Calculated properties

With HSE12, we obtain for Mo2Co3Ag (P-6m2) a mean density of states in a window of roughly ±0.2 eV centred on E_F of 0.422 states/eV per atom, a spin polarization ratio near the Fermi energy of -5.90 % and a largest local magnetic moment (spin contribution) of 2.395 μ_B.